First-principles data

With LC-ωPBE-D3(BJ)/SMD//B3LYP-D4 with no outer waters and a literature proton hydration energy, we obtain for [CoCl2(H2O)4]⁺(aq) = [CoCl2(OH)(H2O)3](aq) + H⁺(aq) (remark: the same calculation in ωB97M-V/SMD missed its lab check; the method's mean absolute error on like measurements is 4.1 log units; a closed shell was kept, though an open one is lower) a pKa at 25 °C of 2.1.

With HSE06 on r²SCAN geometries, we obtain for a Ga atom (neighbours O at 1.86, 1.91, 1.93, 1.99 and 2.18 Å; nearest metal Ga at 3.01 Å; 4.44 Å from the defect) at an O vacancy (charge +1; the missing O was bonded to 3 Ga; nearest metals Ga at 1.7 Å, Ga at 1.9 Å, Ga at 2.1 Å, Ga at 2.8 Å and Zn at 3.1 Å) in a-GaZnO (Ga:Zn = 5:1) (remark: a learned potential made the glass; this form is never the stable one in HSE06) a net s spin on the atom (in its PAW sphere) of 0.004 electrons, a net p spin on the atom (in its PAW sphere) of 0.003 electrons and a net d spin on the atom (in its PAW sphere) of 0.001 electrons.

Calculations on Ge (Fd-3m) with As on 0.463% of the Ge sites (2.0×10²⁰ cm⁻³) (periodic array of neutral dopants, at the undoped r2SCAN lattice, no spin-orbit coupling, conduction band edge taken at L) with LAK on r²SCAN geometries (remark: the same calculation in HSE06 missed its lab check; the sampled k-points may miss some valleys) yield a Fermi level above the valence band edge of 0.913 eV, a rise of the absorption edge of 0.134 eV, an optical effective mass of the electrons of 0.158 m_e and a unscreened plasma energy of 1.33 eV.

Calculations on the reaction Ir(acac)(CO)2* → Ir(CH3C(O)CHC(CH2)O)(CO)2* + H* on Al/Ir-terminated IrAl(110) (acac: acetylacetonate) with rev-vdW-DF2 (remark: this method puts whole depositions too far uphill) yield a reaction energy (each species adsorbed separately) of -0.55 eV.

With B2GP-PLYP-D3(BJ)//ωB97X-D3(BJ), we obtain for the gas-phase dissociative ionization e⁻ + CClBrI → CClI + Br⁺ + 2 e⁻ (remark: not checked against measurements) a thermochemical threshold energy at 0 K of 14.09 eV.

With binary-encounter-Bethe (BEB) theory on Hartree-Fock orbitals with an ωB97M-V threshold, we obtain for gaseous Mo(NtBu)2Me2 (name: bis(tert-butylimido)dimethylmolybdenum) (remark: not checked against measurements; Hartree-Fock's electronic state may differ from DFT's) an electron-impact ionization rate coefficient (Maxwellian electrons, kT = 2 eV) of 7.6e-16 m³/s, an electron-impact ionization rate coefficient (Maxwellian electrons, kT = 3 eV) of 6.1e-15 m³/s, an electron-impact ionization rate coefficient (Maxwellian electrons, kT = 5 eV) of 4.2e-14 m³/s and an electron-impact ionization rate coefficient (Maxwellian electrons, kT = 10 eV) of 2.3e-13 m³/s.

With r²SCAN ΔSCF, we obtain for an O atom (neighbours Zn at 1.87 Å (which has 4 O), Zn at 1.88 Å (3 O), Zn at 1.94 Å (4 O); 2.78 Å from the defect) at interstitial H (charge -1; as H on metal; nearest metals Zn at 1.6 Å, Zn at 1.8 Å, Zn at 1.9 Å, Zn at 3.3 Å and Zn at 3.4 Å) in a-GaZnO (Ga:Zn = 1:5) (remark: not checked against measurements; a learned potential made the glass; usually not the lowest form at this charge; without the cell's charged background, about 0.2 eV higher per unit of positive charge) a core-level O 1s binding-energy shift (relative to its element's mean in the defect-free film) of -0.52 eV.

With r²SCAN, we obtain for an O atom (bonded to 1 In, 1 Ga and 2 Zn; 3.00 Å from the defect) at an O vacancy holding one H (charge +1; as H on metal; the missing O was bonded to 1 In, 1 Ga and 1 Zn; nearest metals Ga at 2.0 Å, In at 2.3 Å, Zn at 2.5 Å, Ga at 2.8 Å and Ga at 3.2 Å) in amorphous InGaZnO4 (a-InGaZnO4) (remark: not checked against measurements; a learned potential made the glass; without the cell's charged background, about 0.2 eV higher per unit of positive charge; with the core hole its sign may differ) an initial-state O 1s binding-energy shift (relative to its element's mean in the defect-free film) of 0.42 eV and an initial-state O 1s binding-energy shift (relative to the same atom without the defect) of 0.29 eV.